DFT results

| Compound | Space group | System | Theory | Remark | ³⁵Cl isotropic hyperfine coupling constant [MHz] | Anisotropic ³⁵Cl hyperfine parameter b (A∥ = a + 2b) [MHz] |
|---|---|---|---|---|---|---|
| 4H-SiC | P63mc, no. 186 | Cl on the C site next to a vacancy on the Si sublattice, 4H polytype, charge +2, spin 3/2, on the hexagonal site of Si and the quasi-cubic site of C, about Cs symmetry, nucleus: Cl with 3 Si at 2.29 to 2.34 Å, part of the defect, 3.04 Å from the atom with the most spin | PBEsol on HSE06 geometries | a state with opposed spins is lower; the ground state is unsure; the isotropic part lacks core polarization; in a test radical the isotropic part was over 25% off the all-electron value | 16.2 | 2.18 |